Simulation summary

Compound	Symmetry	Case	Functional	Remark	Result
gaseous ZnCl(NH2)⁺	-	doublet, cation of: amidochlorozinc	ωB97X-D3(BJ)	-	zero-point energy 0.686 eV; smallest harmonic wavenumber 100 cm⁻¹; largest harmonic wavenumber 3531 cm⁻¹
aqueous equilibrium C2H5O7P2³⁻ ⇌ C2H4O7P2⁴⁻ + H⁺	-	ligand, in any protonation state: 1-hydroxyethane-1,1-diphosphonate	PBE0-D3(BJ)/SMD//B3LYP-D4 with 12 explicit outer waters	the method's mean absolute error on like measurements is 1.6 log units	acid dissociation exponent at 25 °C 11.3
Ni	Fm-3m	H trapped at a vacancy, ferromagnetic, H next to 5 Ni, including the vacancy's formation, H taken from H2 gas	PBEsol on rescaled RPBE geometries	not checked against measurements	solution energy E_sol excluding zero-point energy 1.23 eV; E_sol incl. RPBE ZPE 1.23 eV
the reaction Mo(PF2)(PF3)3* → Mo(PF2)(PF3)2* + PF3* on Mo(110)	-	-	harmonic transition-state theory on optB88-vdW//rev-vdW-DF2	the same calculation in rev-vdW-DF2 missed its lab check on barriers; no saddle, as the path falls straight to the products	log10(k1/s⁻¹), forward step, T = 200 °C 11.1; log10(k1/s⁻¹), forward step, T = 300 °C 11.5; log10(k1/s⁻¹), forward step, T = 400 °C 11.8; log10(k_rev/s⁻¹) at 300 °C, per site at unit coverages 8.4
CH2NH* → CH2* + NH* step on ruthenium/silicon-terminated CsCl-type RuSi(110)	-	-	r²SCAN+rVV10//rev-vdW-DF2	not checked against measurements	energy of reaction with all species adsorbed separately -0.11 eV
the gas-phase ion-pair formation e⁻ + CoMe(CO) → CoMe⁻ + CO⁺ + e⁻	-	-	r²SCAN-D4//ωB97X-D3(BJ)	not checked against measurements; a ground state's spin is unsure	reaction threshold energy from thermochemistry at 0 K 15.02 eV
isolated neutral Ni–Ge atom pair	-	lowest-lying state found, unrestricted orbitals	scalar-relativistic r²SCAN	-	net unpaired electron count at an internuclear distance of 0.25 Å 2; net unpaired electron count at an internuclear distance of 0.3 Å 2; net unpaired electron count at an internuclear distance of 0.35 Å 2; net unpaired electron count at an internuclear distance of 0.4 Å 2; net unpaired electron count at an internuclear distance of 0.45 Å 0.00; net unpaired electron count at an internuclear distance of 0.5 Å 2
bixbyite In2O3	Ia-3	La on In's site, on the 24d site with 6 O neighbours at a mean 2.19 Å	DD-RSH-CAM	-	lowest stable charge state 0.00 e
CN4Si2	No. 41	point defect In_Si	r²SCAN with HSE06 band edges + a polaron self-interaction correction	this method missed its lab check on levels	E_ZPL (electron capture, initial charge 0) 4.49 eV; lattice relaxation energy for electron capture by the 0 charge state 0.68 eV; average phonon energy for electron capture in charge state 0 81 meV; lower limit of the Huang-Rhys parameter for electron capture at q = 0 8.3; configuration-coordinate crossing-point barrier for electron capture by the 0 charge state 5.38 eV; spectral width of the emission at T = 300 K (e⁻ capture, initial q = 0) 0.58 eV
isolated neutral Ni–W atom pair	-	head-on impact, CM-frame energies, lowest electronic state obtained	scalar-relativistic PBE0	not checked against measurements; lacks spin-orbit coupling, which matters here	minimum interatomic separation R_min in a collision at 1 eV 1.763 Å; minimum interatomic separation R_min in a collision at 3 eV 1.661 Å; minimum interatomic separation R_min in a collision at 10 eV 1.485 Å; minimum interatomic separation R_min in a collision at 30 eV 1.288 Å; minimum interatomic separation R_min in a collision at 100 eV 1.058 Å
an isolated pair of neutral Ar and Mn atoms	-	lowest electronic state found, spin-unrestricted	scalar-relativistic r²SCAN	-	mean-square total spin ⟨S²⟩ at a distance of 0.5 Å 0.75; mean-square total spin ⟨S²⟩ at a distance of 0.6 Å 0.75; mean-square total spin ⟨S²⟩ at a distance of 0.7 Å 0.75; mean-square total spin ⟨S²⟩ at a distance of 0.8 Å 0.75; mean-square total spin ⟨S²⟩ at a distance of 0.9 Å 0.76; mean-square total spin ⟨S²⟩ at a distance of 1 Å 3.76
non-crystalline In-Zn oxide of metal composition In:Zn = 1:3	-	Zn atom (bonded to 4 O; 2.92 Å from the defect) at interstitial H (charge +1; as a hydroxyl; nearest metals Zn at 2.4 Å, Zn at 2.4 Å, Zn at 2.5 Å, Zn at 2.9 Å and Zn at 2.9 Å)	r2SCAN meta-GGA	not checked against measurements; a learned potential made the glass; without the cell's charged background, about 0.2 eV higher per unit of positive charge; with the core hole its sign may differ	initial-state chemical shift of the Zn 1s binding energy from its mean in the defect-free film -0.40 eV; ΔEB(Zn 1s, initial state) with respect to the same site in the defect-free cell 0.10 eV